Computed values

Calculations on a substitutional Ca impurity at the Al site neighboring a vacancy on the N sublattice in AlN (charge -1, spin 1/2, about C1 symmetry, nucleus: Al with 3 N at 1.88 to 1.92 Å, with the most spin) with PBEsol on HSE06 geometries yield an aluminum-27 nuclear quadrupole coupling eQV_zz/h of 4.62 MHz and a ∫(ρ↑ − ρ↓) dV over the atom's Voronoi cell of 0.239 electrons.
With PBEsol on HSE06 geometries, we obtain for Nb on Al's site in alpha-Al2O3 (R-3c) (charge +1, spin 1/2, about C1 symmetry, nucleus: Al with 6 O at 1.82 to 2.01 Å, 2.87 Å from the atom with the most spin) an aluminum-27 nuclear quadrupole coupling eQV_zz/h of -2.49 MHz and a ∫(ρ↑ − ρ↓) dV over the atom's Voronoi cell of 0.006 electrons.